Pt segregant at the coincidence interface between Cu(111) and β-Si3N4(0001), on the most strongly compressed Cu site, 0.50 nm²/solute, 9:1 matched surface cells, rotated 0°, Si3N4 strained by -0.3%/-0.3% by r2SCAN (remark: not checked against measurements; an idealized interface, with no sites tried inside the Si3N4) => solute binding energy relative to a substitutional site in bulk Cu, negative if bound -0.10 eV
interfacial Ru in the coincidence cell of Cu(111) on Ta-terminated trigonal Ta2N(0001), on the most strongly compressed Cu site, 0.72 nm²/solute, 13:9 matched surface cells, rotated 13.9°, Ta2N strained by -1.2%/-1.2% by r2SCAN (remark: not checked against measurements; an idealized interface, with no sites tried inside the Ta2N; the solute relaxes over 1 Å off that site) => solute binding energy relative to a substitutional site in bulk Cu, negative if bound -0.33 eV